Task: estimate the DFT (PBE) result for a (010) slab of CuGaSeTe (Cc) (8.3 Å thick film).
Answer: electron affinity 3.99 eV

Task: estimate the DFT (PBEsol) result for a (11-20) slab of GaAlNAs (P3m1) (7.0 Å thick film).
Answer: electron affinity 3.99 eV